With r2SCAN+U, we obtain for CuZnCoF6 (C2/c) an rms vibrational amplitude of Cu in the a direction at 298 K of 0.081 Å, a Cu rms displacement from equilibrium along b, ⟨u_b²⟩^(1/2), at 298 K of 0.087 Å, a 298 K rms displacement ⟨u_c²⟩^(1/2) of copper atoms of 0.082 Å, an rms vibrational amplitude of Zn in the a direction at 298 K of 0.085 Å, a Zn rms displacement from equilibrium along b, ⟨u_b²⟩^(1/2), at 298 K of 0.086 Å and a 298 K rms displacement ⟨u_c²⟩^(1/2) of zinc atoms of 0.107 Å. With r2SCAN+U, we obtain for monoclinic CsMnGa2(PO4)3·2H2O (No. 15) an rms vibrational amplitude of P in the a direction at 298 K of 0.073 Å, a P rms displacement from equilibrium along b, ⟨u_b²⟩^(1/2), at 298 K of 0.077 Å, a 298 K rms displacement ⟨u_c²⟩^(1/2) of phosphorus atoms of 0.072 Å, an rms vibrational amplitude of O in the a direction at 298 K of 0.107 Å, an O rms displacement from equilibrium along b, ⟨u_b²⟩^(1/2), at 298 K of 0.103 Å and a 298 K rms displacement ⟨u_c²⟩^(1/2) of oxygen atoms of 0.107 Å. With r2SCAN+U, we obtain for orthorhombic MgVO3 (magnesium vanadium oxide) (No. 63) an rms vibrational amplitude of Mg in the a direction at 298 K of 0.076 Å, a Mg rms displacement from equilibrium along b, ⟨u_b²⟩^(1/2), at 298 K of 0.082 Å, a 298 K rms displacement ⟨u_c²⟩^(1/2) of magnesium atoms of 0.078 Å, an rms vibrational amplitude of V in the a direction at 298 K of 0.071 Å, a V rms displacement from equilibrium along b, ⟨u_b²⟩^(1/2), at 298 K of 0.075 Å and a 298 K rms displacement ⟨u_c²⟩^(1/2) of vanadium atoms of 0.068 Å. With r2SCAN+rVV10, we obtain for triclinic Fe(C4H4N8)(SCN)2·2H2O (No. 2) an rms vibrational amplitude of H in the a direction at 298 K of 0.164 Å, a H rms displacement from equilibrium along b, ⟨u_b²⟩^(1/2), at 298 K of 0.204 Å, a 298 K rms displacement ⟨u_c²⟩^(1/2) of hydrogen atoms of 0.181 Å, an rms vibrational amplitude of S in the a direction at 298 K of 0.131 Å, a S rms displacement from equilibrium along b, ⟨u_b²⟩^(1/2), at 298 K of 0.177 Å and a 298 K rms displacement ⟨u_c²⟩^(1/2) of sulfur atoms of 0.139 Å. Calculations on InHf3F15 (R-3c) with DFT (r2SCAN) yield a 298 K rms displacement ⟨u_c²⟩^(1/2) of indium atoms of 0.074 Å, a 298 K rms displacement ⟨u_⊥c²⟩^(1/2) of indium atoms of 0.067 Å, a 298 K rms displacement ⟨u_c²⟩^(1/2) of hafnium atoms of 0.055 Å, a 298 K rms displacement ⟨u_⊥c²⟩^(1/2) of hafnium atoms of 0.062 Å, a 298 K rms displacement ⟨u_c²⟩^(1/2) of fluorine atoms of 0.105 Å and a 298 K rms displacement ⟨u_⊥c²⟩^(1/2) of fluorine atoms of 0.109 Å. Calculations on orthorhombic K3VS4 (potassium vanadium sulfide) (No. 62) with r2SCAN+rVV10 yield an rms vibrational amplitude of K in the a direction at 298 K of 0.154 Å, a K rms displacement from equilibrium along b, ⟨u_b²⟩^(1/2), at 298 K of 0.186 Å, a 298 K rms displacement ⟨u_c²⟩^(1/2) of potassium atoms of 0.156 Å, an rms vibrational amplitude of V in the a direction at 298 K of 0.110 Å, a V rms displacement from equilibrium along b, ⟨u_b²⟩^(1/2), at 298 K of 0.129 Å and a 298 K rms displacement ⟨u_c²⟩^(1/2) of vanadium atoms of 0.112 Å. Calculations on KNaReH9 (Pnma) with DFT (r2SCAN) yield an rms vibrational amplitude of K in the a direction at 298 K of 0.151 Å, a K rms displacement from equilibrium along b, ⟨u_b²⟩^(1/2), at 298 K of 0.144 Å, a 298 K rms displacement ⟨u_c²⟩^(1/2) of potassium atoms of 0.152 Å, an rms vibrational amplitude of Na in the a direction at 298 K of 0.157 Å, a Na rms displacement from equilibrium along b, ⟨u_b²⟩^(1/2), at 298 K of 0.154 Å and a 298 K rms displacement ⟨u_c²⟩^(1/2) of sodium atoms of 0.151 Å. With r2SCAN+U, we obtain for orthorhombic NiSO4 (No. 31) an rms vibrational amplitude of O in the a direction at 298 K of 0.087 Å, an O rms displacement from equilibrium along b, ⟨u_b²⟩^(1/2), at 298 K of 0.084 Å and a 298 K rms displacement ⟨u_c²⟩^(1/2) of oxygen atoms of 0.083 Å.